Al4NP2As (P-4m2, No. 115)
functional: AM05
cell volume per atom: 17.8 A^3/atom

Cr7Al2 (P-3m1, No. 164)
functional: OFR2
remark: doubtful: it includes the strain energy of another functional's geometry
heat of formation: 0.00 eV atom⁻¹

ordered K0.5Na0.5MgAs (P4mm, No. 99)
functional: DFT (PBEsol)
conduction-band effective mass: 0.13 m_0

ordered Cs0.5Na2.5Bi (P3m1, No. 156)
functional: optB88-vdW
remark: doubtful: it includes the strain energy of another functional's geometry
heat of formation: -0.46 eV atom⁻¹

Fe2Co3Ge (P-3m1, No. 164)
functional: PBEsol+SOC
magnetic moment per atom: 1.67 μB/atom

TiNbCSi (Pmm2, No. 25)
functional: DFT (r2SCAN)
theoretical energy gap: 0.00 eV

Nb2MoIn9 (Fmmm)
functional: DFT (r2SCAN)
cell volume per atom: 20.6 A^3/atom

Y2In2Se5S (Cm), -4.5% uniaxial strain along [001], other dimensions held
functional: DD-RSH-CAM
theoretical lowest direct band-gap energy E_dir: 1.544 eV

Ga2Se5 (C2/m)
functional: r2SCAN+D4
cell volume per atom: 25.0 A^3/atom

Ca2Al3Ge (P-6m2, No. 187)
functional: SevenNet-0 (machine-learned potential)
remark: doubtful: it relaxed to a cell whose proportions differ from the given one's by over 8%
heat of formation: -0.36 eV atom⁻¹

Zr2GaP (R-3m, No. 166)
functional: PET-MAD-S 1.6 (machine-learned potential)
heat of formation: -1.03 eV atom⁻¹

Ag2ScInS4 (I-4, No. 82)
functional: TASK
hole conductivity effective mass (directional harmonic mean): 2.289 m_0

ordered ZnSe0.25S0.5Te0.25 (Cm, No. 8), uniaxial [100] strain of +2.4%
functional: Stillinger-Weber (force field)
wavenumber of the lowest-lying optical phonon at the Brillouin zone centre (negative if imaginary): 83.58 cm-1

IrPt3 (Pm-3m, No. 221), keeping the IrRh3 lattice
functional: r2SCAN+rVV10
density of states within about 0.2 eV of the Fermi energy: 1.237 states/eV per atom
Drude plasma energy ħω_p averaged over directions: 9.095 eV
ρ_0λ averaged over transport directions: 3.866 10⁻¹⁶ Ω m²

WPtAl2 (P4/mmm)
functional: mTASK
density of states within about 0.2 eV of the Fermi energy: 0.388 states/eV per atom
mean Fermi velocity ⟨v_F⟩: 7.757 10⁵ m/s

Zn3Al3Sb2AsSe3 (Cm, No. 8)
functional: DFT-LDA
theoretical energy gap: 0.51 eV

SrMg2In3Pd2 (Cm, No. 8)
functional: hybrid DFT (HSE06)
theoretical energy gap: 0.00 eV

CaBiSbTiO6 (R3, No. 146)
functional: DFT (r2SCAN)
heat of formation: -2.27 eV atom⁻¹

TiRhAs (F-43m)
functional: SCAN+rVV10
theoretical energy gap: 1.11 eV

ordered Sr0.5Ca0.5S3 (P-4, No. 81)
functional: DFT-LDA
cell volume per atom: 19.6 A^3/atom

Cs2MgPbTe4 (I-42m, No. 121)
functional: DFT-LDA
remark: doubtful: it includes the strain energy of another functional's geometry
heat of formation: -0.67 eV atom⁻¹

ordered Hf0.5Zr0.5Ge (P4/mmm, No. 123)
functional: DFT (r2SCAN)
density of states within about 0.2 eV of the Fermi energy: 0.203 states/eV per atom
mean Fermi velocity ⟨v_F⟩: 4.791 10⁵ m/s

Ba2TiS2Te2 (I4/mmm, No. 139)
functional: PET-OMat-S (machine-learned potential)
elastic tensor component C44: 8.88 GPa
ν (Hill average): 0.305
polycrystalline P-wave velocity: 3.602 km/s
isotropic aggregate V_S: 1.908 km/s
elastic Debye temperature θ_D: 204.2 K

ordered Ta0.5Nb0.5SiC2 (P3m1, No. 156), ε_biax = -3% in the (10-10) plane
functional: hybrid DFT (HSE06)
remark: doubtful
density of states within about 0.2 eV of the Fermi energy: 0.268 states/eV per atom